3C-SiC:NV⁻ (side C, strain ε = (+2%, +2%, −1%)) was studied in PBE (216 sites), where its axial zero-field splitting (ZFS) constant D equals 713.6 MHz, its rhombic zero-field splitting parameter E equals 225 MHz and its isotropic hyperfine coupling of ¹³C at C1 equals 47.5 MHz.
Within PBE (216 sites), NV⁻ in diamond with cap Ge at (+1.2, +1.2, 0)% strain is found to have an axial zero-field splitting (ZFS) constant D of 1867 MHz and an isotropic hyperfine coupling of ¹³C at C1 of 119 MHz.